When the Ge_{Si}–N_{O} complex in α-quartz SiO2 (P3221) (charge +1, spin 1, about C1 symmetry, nucleus: O with 2 Si at 1.58 to 1.64 Å, 2.67 Å from the atom with the most spin) is calculated with DD-PBE0 on HSE06 geometries, the isotropic part of the ¹⁷O hyperfine tensor is -0.81 MHz, the anisotropic ¹⁷O hyperfine coupling constant b (A∥ = a + 2b) is -2.07 MHz, the ¹⁷O quadrupolar coupling constant CQ is -5.41 MHz and the atomic spin population (Voronoi partitioning) is 0.021 electrons.
When the N_{O}–V_{Al} complex in sapphire (Al2O3) (charge -1, spin 1/2, about C1 symmetry, nucleus: O with 1 N at 1.42 Å and 2 Al at 1.92 to 2.00 Å, 1.42 Å from the atom with the most spin) is calculated with r²SCAN on HSE06 geometries (remark: in a test radical the isotropic part was over 25% off the all-electron value), the isotropic part of the ¹⁷O hyperfine tensor is -20.4 MHz and the anisotropic ¹⁷O hyperfine coupling constant b (A∥ = a + 2b) is -17.1 MHz.